1. hexagonal HfZr₃AlN₃ (hafnium zirconium aluminum nitride) (space group No. 187): LAK electronic density of states near the Fermi level (within about 0.4 eV) 0.246 states/eV per atom
2. orthorhombic CdZn₃Se₄ (cadmium zinc selenide) (space group No. 25): DFT (PBE) V/N 25.0 Å^3/atom
3. CrNi6Al (space group P4/mmm): revPBE electronic density of states near the Fermi level (within about 0.2 eV) 1.169 states/eV per atom, spin polarisation in the vicinity of the Fermi level 62.96 %, maximum local spin moment 1.689 Bohr magnetons
4. BiInPBr, isolated sheet: MACE-MPA-0 (machine-learned potential) average two-dimensional elastic modulus E2D 22.89 N/m